With r²SCAN on r²SCAN+rVV10 geometries, we obtain for a surface Co atom (bonded to 9 Co, and to Cl of the adsorbate; level with the adsorbate-free surface's top heavy atom; one of 9 alike) beside the adsorbed product of the step MoCl3* → MoCl2* + Cl* (earlier: MoCl5 dissociates at its bond to Cl, then the fragment gives Cl to the face) on bare Co(0001) (coverage 1.19 per nm²) (remark: the product may have lower forms) a Bader charge of Co (ground state) of 0.16 e, a Bader charge of Co (with the core hole, counting its charge) of 0.02 e, a local spin moment of Co (ground state) of 1.89 μB, a local spin moment of Co (with the core hole) of 0.53 μB and a range of the initial-state Co 2p3/2 shifts over the like atoms (highest less lowest) of 0.11 eV.